DFT results

We ran LAK ΔSCF on r2SCAN geometries on a Zn atom (with a share of the trapped electrons; neighbours O at 1.99, 2.05 and 2.11 Å; nearest metal Ga at 2.41 Å; 4.47 Å from the defect) at an O vacancy holding one H (charge -1; as H on metal; the missing O was bonded to 1 Ga and 3 Zn; nearest metals Ga at 1.8 Å, Zn at 2.0 Å, Zn at 2.0 Å, Zn at 2.6 Å and In at 3.3 Å) in amorphous In-Ga-Zn oxide (In:Ga:Zn = 1:3:6) (remark: not checked against measurements; a learned potential made the glass; it may ionize in a larger cell; metals trap two of the electrons, and in HSE06 such forms are almost never as stable as charge +1; without the cell's charged background, about 0.2 eV higher per unit of positive charge) and found that its Zn 2p BE shift vs. mean Zn BE of the defect-free film is -0.28 eV.
We ran PBEsol on r2SCAN geometries on an excess Ga atom in non-crystalline Ru72B28 (relaxed from the largest voids, site-averaged) (remark: not checked against measurements; a learned potential made the glass) and found that its E_sol vs. bulk Ga is 0.17 eV.
We ran HSE06 on r2SCAN+rVV10 geometries on polar orthorhombic ZrO2 (space group 29) with cation-site Ga at 12.5% and compensating O vacancies on 3.12% of the O sublattice ((111)-oriented film at +2% biaxial strain, single Zr28Ga4O62 special quasirandom structure, lowest unconstrained polarization-switching path found for 32 formula units) (remark: not checked against measurements; the polar phase is strongly distorted) and found that its ferroelectric switching barrier is 66.8 meV per formula unit.
We ran r2SCAN+rVV10 on the etch step (*Si)GeH2(OH) + HF(g) + H2O(g) → *SiH + GeH2F(OH)(g) + H2O(g) (HF breaking the last Ge-Si back bond, with H2O as the proton's relay) on Si(111) with a single hydrogen atom chemisorbed on each first-layer silicon atom (1.15 nm² surface cell) (remark: the reference surface relaxed to a lower form; the saddle covers only part of the step) and found that its change in outward dipole moment per cell from the initial surface to the transition state is 0.60 e Å, its Hirshfeld charge at the saddle point on the Si atom taking part in the reaction is -0.14 e, its Hirshfeld charge at the saddle point on the Ge atom taking part in the reaction is 0.46 e, its Hirshfeld charge at the saddle point on the F atom taking part in the reaction is -0.18 e and its Hirshfeld charge at the saddle point on the O atom taking part in the reaction is -0.09 e.
When C2H5 adsorbed on Ru(0001) precovered with 1.3 cod per nm² (1.59 nm² cell, cod: 1,5-cyclooctadiene) is calculated with optB88-vdW//rev-vdW-DF2 (remark: the same calculation in rev-vdW-DF2 missed its lab check on clean surfaces; the clean surface's cell may differ in width), the shift in adsorption energy vs. the clean surface (positive if weaker) is 0.14 eV.
We ran r2SCAN+rVV10 on a single Nb adatom on bare WC(0001), ending in W and found that its distance to the closest W atom at the energetically most favorable site is 2.61 Å, its vertical adatom height in the most favourable adsorption site, referenced to the clean surface's outermost atom is 1.99 Å, its Bader charge in the ground-state adsorption site is 0.43 e and its adatom local spin magnetic moment, magnitude, by Hirshfeld analysis at the energetically most favorable site is 0.00 μ_B.
We ran PBEsol ΔSCF on r2SCAN+rVV10 geometries on a Sn atom (in C4H13N2OSn; bonded to O and 2 N, and to 3 O of the surface) of the adsorbed product of the step O-Sn(NMe2)3* + H2O → O-Sn(NMe2)2(OH)* + HNMe2 (earlier: Sn(NMe2)4 binds at O-H and loses NMe2 as HNMe2) on a-InGaZnO4 functionalized with OH at 6.9 groups/nm² (at a coverage of 0.86/nm²) (remark: its lab check passed, but had no case like this; one small patch, and a learned potential made the glass; the surface is metastable, as it has a lower form; its calibration, in a metal, may not carry over; the product may have lower forms) and found that its BE(Sn 3d5/2) relative to E_vac of the surface prior to adsorption (single-line experimental calibration) is 490.59 eV.
When SiH3(NMe2) adsorbed on β-Si3N4(0001) with 6.0 Si-H and 6.0 NH per nm² (associative (non-dissociative) adsorption at 0.67 nm⁻²) is calculated with r2SCAN+rVV10 (remark: not checked against measurements), the electronic adsorption energy ΔE_ads, exothermic negative is -0.48 eV.